DFT results

At the WC level, CaLaSe2 (P4/mmm, no. 123) (remark: doubtful: it includes the strain energy of another functional's geometry) shows an E_form of -2.00 eV/atom.

At the WC level, Ba4GeP (P4/mmm, no. 123) (remark: doubtful: it includes the strain energy of another functional's geometry) shows an E_form of -0.66 eV/atom.

At the RPA@r2SCAN level, Ta3Au (P4/mmm) shows an E_form of -0.02 eV/atom.

At the M05 level, BaGaBi (P3m1, no. 156) shows a calculated band gap of 0.90 eV.

According to PBEsol+DMFT, CoNiInBi (Pmn21) has a largest persistent d-electron local moment in the paramagnet of 0.282 μB, a largest instantaneous d-electron local moment of 1.422 μB and a mass enhancement m*/m of 1.452.

At the r2SCAN+rVV10 level, Ba2La4FeCo (R3m, no. 160) (2 + 2 superlattice) shows an E_form of 0.22 eV/atom.

According to vdW-DF-cx, B1 YN has a G_VRH of 131.8 GPa, a polycrystalline Young's modulus (Hill) of 316.2 GPa, an elastic modulus C11 of 368.0 GPa, an elastic modulus C12 of 79.06 GPa, an elastic modulus C44 of 124.0 GPa and a polycrystalline Poisson's ratio ν (Hill average) of 0.200.

According to MS-PBEl, Y2AgMg (Fm-3m) (remark: doubtful: it includes the strain energy of another functional's geometry) has an E_form of -0.20 eV/atom.

According to DFT-HSE06, LaTaO4 (P2/c, no. 13) has an E_form of -3.41 eV/atom.

According to OFR2, MgTaPtAu (P4mm) (1 + 1 superlattice) has a volume per atom of 16.3 Å^3/atom.

According to DFT-r2SCAN, Ta6WIr5 (Cmmm, no. 65) has a ρ of 19.16 g/cc, a mean distance to the closest neighbouring atom of 2.774 Å, an a of 4.111 Å, a lattice constant b of 12.46 Å, a c lattice constant of 7.550 Å and an average bond length from Ta to its 14 closest atoms of 2.973 Å.

At the DFT-PBEsol level, LaAgIn3 (I4mm, no. 107) shows a Debye temperature from elastic constants of 212.2 K.